Calculations on H on P's site in zinc-blende GaP (F-43m) (charge +2, H relaxed off the site) with HSE06 hybrid DFT (remark: rough, as an atom is too loosely held to be harmonic) yield an on-site force constant of H (softest direction) of 1.1 eV/Å², an on-site force constant of H (intermediate direction) of 1.1 eV/Å² and an on-site force constant of H (stiffest direction) of 8.9 eV/Å².
Calculations on the reaction O-H* + Ru(EtCp)(dmpd) → O-Ru(dmpd)* + EtCpH (Ru(EtCp)(dmpd) = (2,4-dimethylpentadienyl)(ethylcyclopentadienyl)ruthenium) on amorphous HfO<sub>2</sub> surface with an OH density of 6.7 nm⁻² (simulation cell cross-section 1.19 nm²) with ωB97M-V//r2SCAN+rVV10 (remark: not checked against measurements; one patch of a glass that a learned potential made) yield a reaction energy (from the separated reactants to the adsorbed products) of 0.20 eV, a reaction energy (from the separated reactants to the separated products) of 0.77 eV and a desorption energy of the gaseous product of 0.57 eV.
Calculations on gaseous MoCl2(CO)2 (name: dicarbonyldichloromolybdenum) with ωB97M-V//ωB97X-D3(BJ) yield a Mo 4d share of the extra electron's orbital in the relaxed anion of 47 %, a O 2p share of the extra electron's orbital in the relaxed anion of 18 %, a C 2p share of the extra electron's orbital in the relaxed anion of 16 %, a Cl 3p share of the extra electron's orbital in the relaxed anion of 15 %, a share of the extra electron's orbital in the relaxed anion that lies outside the free atoms' occupied shells of 4 % and a root-mean-square radius of the extra electron's orbital in the relaxed anion of 1.9 Å.
With LAK on r2SCAN geometries, we obtain for a Ga atom (bonded to 4 O; 2.94 Å from the defect) at interstitial H (charge -1; as a hydroxyl; nearest metals Ga at 2.4 Å, In at 2.6 Å, In at 2.7 Å, Ga at 2.8 Å and Ga at 2.9 Å) in amorphous oxide of In and Ga in the atomic ratio 1:1 (remark: such values missed their lab check; a learned potential made the glass; the structure isn't a minimum in HSE06; metals trap two of the electrons, and in HSE06 such forms are almost never as stable as charge +1; includes a lasting rearrangement of the glass) a quadrupole coupling C_Q of ⁷¹Ga of 16.1 MHz.
Calculations on the band of the scissor of OH2 bonded to Al (the lower in wavenumber of 2 such; 2 modes per cell) on AlN(0001) with 0.75 ML OH and 0.25 ML H<sub>2</sub>O on the top-layer Al atoms (supercell cross-section 1.0 nm²) with rev-vdW-DF2 (remark: not checked against measurements; the slab has an unscreened polarization field) yield an infrared intensity (per cell, field normal to the surface) of 27 km/mol.
With binary-encounter-Bethe (BEB) theory on Hartree-Fock orbitals with an ωB97M-V threshold, we obtain for gaseous RuHCl (name: chlorohydridoruthenium) (remark: not checked against measurements; Hartree-Fock's electronic state may differ from DFT's; a ground state's spin is unsure) a peak total electron-impact ionization cross section of 8.30 Å² and an electron energy at the peak of the ionization cross section of 72 eV.
Calculations on one Ne atom in borophosphosilicate glass (Si<sub>28</sub>B<sub>6</sub>P<sub>4</sub>O<sub>75</sub>, B:P:Si = 3:2:14) (most favorable site in one cell, center to nearest glass atom 2.86 Å before insertion, shortest contact after insertion 2.88 Å for Ne–O) with rev-vdW-DF2 on r2SCAN+rVV10 geometries (remark: not checked against measurements; the glass is a bond-switching model) yield a solution energy (from the free gas, negative if bound) of -0.10 eV.
With rev-vdW-DF2, we obtain for Ni(dmap)2 adsorbed on Ni-terminated δ-Ni2Si(100) (axes b < a < c) (dmap: 1-dimethylamino-2-propoxide) (remark: this method missed its lab check) an adsorption energy (negative if bound) of -2.64 eV and a formation energy (against Ni(s), CH4(g), H2O(g), NH3(g) and H2(g)) of 7.17 eV.
With r2SCAN + Landauer transport, we obtain for Co on the Ni site at the Σ3 (112)[1-10] symmetric tilt grain boundary of CsCl-type NiAl (boundary loaded with 1.24 solute atoms per nm²) (remark: this method missed its lab check on pure metals' clean boundaries; the solute hardly binds there; the solute's site lies off the boundary plane; the functionals differ widely on the added resistance; what a magnetic solute adds depends strongly on the functional; the functionals differ on the solute's moment; may not be converged) a specific resistance added to the clean boundary's of 0.080 fΩ m², a specific resistance of 0.371 fΩ m², a mean electron reflection probability of 28.0 % and a Landauer conductance per area of 0.7545 ×10¹⁵ S/m².
Calculations on a Cl atom (bonded to P; one of 3 alike) of intact adsorbed PCl3 on clean Si(100)-p(2×2) surface with asymmetric dimers (coverage = 0.85/nm2) with r2SCAN ΔSCF on r2SCAN+rVV10 geometries (remark: its lab check passed, but had no case like this; at best metastable, as a reacted form is lower; less sure, as electrons probably drifted into a level that the hole pulls down) yield a core-level Cl 2p3/2 binding energy (from the vacuum level of the adsorbate-free surface, calibrated to one measured line) of 205.22 eV.
With r2SCAN+rVV10, we obtain for the reaction O-H* + Hf(MeCp)2Me(OMe) → O-Hf(MeCp)2Me* + MeOH (Hf(MeCp)2Me(OMe) = methoxo(methyl)bis(methylcyclopentadienyl)hafnium) at a full inhibitor layer of bis(dimethylamino)dimethylsilane (bound by SiMe2(NMe2)2 + H* → SiC4H12N* + C2H7N; 2.1 per nm²), less one molecule per cell, on amorphous SiO<sub>2</sub> surface with an OH density of 4.1 nm⁻² (simulation cell cross-section 1.45 nm²) (remark: not checked against measurements; one patch of a glass that a learned potential made; the reference layer relaxed to a lower form; the slab has a lower form) a transition-state energy (relative to the separated reactants) of -0.18 eV, an activation barrier (from the adsorbed state) of 0.75 eV, a shift of the transition-state energy by the inhibitor (inhibited less uninhibited surface, each at its best site) of 0.62 eV, a reaction energy (from the separated reactants to the adsorbed products) of -0.45 eV and a reaction energy (from the separated reactants to the separated products) of -0.33 eV.
Calculations on C-adsorbed γ-TiAl(110), Al-terminated (cell cross-section 1.37 nm^2) with rev-vdW-DF2 (remark: not checked against measurements; the surface itself rearranges) yield a mean formation energy per adsorbate (2.2 per nm², against CH4(g) and H2(g)) of 1.18 eV, a mean formation energy per adsorbate (11.0 per nm², against CH4(g) and H2(g)) of 1.32 eV and a mean formation energy per adsorbate (11.7 per nm², against CH4(g) and H2(g)) of 1.32 eV.
With r2SCAN meta-GGA, we obtain for polar orthorhombic (Pca21) HfO2 with Dy on 12.5% of the cation sites and compensating vacancies on 3.12% of the O sites (stress-free, one quasi-random Hf28Dy4O62 cell, single domain, axis 1 the long one and 3 along the polarization as counted from fluorite) (remark: not checked against measurements) a piezoelectric constant d33 of -0.8 pm/V, a piezoelectric constant d31 of -0.2 pm/V, a piezoelectric constant d32 of -2.4 pm/V, a piezoelectric constant d15 of 1.5 pm/V, a piezoelectric constant d24 of 8.0 pm/V and a piezoelectric constant d33,f of a clamped film (along c) of -1.70 pm/V.
With r2SCAN meta-GGA, we obtain for an oxygen monovacancy in rhombohedral LaAlO<sub>3</sub> (No. 167) (lowest formation energy configuration for each q) (remark: rough, as the host's stress is far from linear; not checked against measurements) a relaxation volume (charge +2, Fermi level at the valence band top) of 0.2 Å³, a relaxation volume (charge +2, Fermi level at the conduction band bottom) of -1.7 Å³, a slope of the formation energy with tensile biaxial strain in the (001) plane (charge +2, Fermi level at the valence band top) of 12 meV/%, a slope of the formation energy with tensile strain under uniaxial stress along [100] (charge +2, Fermi level at the valence band top, minimum over orientations) of -5 meV/% and a slope of the formation energy with tensile strain under uniaxial stress along [100] (charge +2, Fermi level at the valence band top, maximum over orientations) of 7 meV/%.
With HSE06 (relaxed in HSE06), we obtain for N_O in amorphous In-Ga-Zn-O (In:Ga:Zn = 2:1:3) (on the O site with neighbors In (2.10 Å), In (2.10 Å), Zn (2.17 Å) and In (2.26 Å) in the pristine host) (remark: a learned potential made the glass; not checked against measurements, and a related check on crystals missed; the RPA puts such levels lower in energy; one site in one model) a transition level below conduction band (+1/-1) of 0.53 eV.
With r2SCAN+rVV10//rev-vdW-DF2, we obtain for c-CH(CH<sub>2</sub>CH<sub>3</sub>)CH<sub>2</sub>CH<sub>2</sub>CH<sub>2</sub>CH<sub>2</sub>/Ru(0001) (remark: the same calculation in rev-vdW-DF2 missed its lab check on binding energies) a harmonic free energy of adsorption at 10 Pa (200 °C) of 0.14 eV, a harmonic free energy of adsorption at 10 Pa (300 °C) of 0.40 eV and a harmonic free energy of adsorption at 10 Pa (400 °C) of 0.66 eV.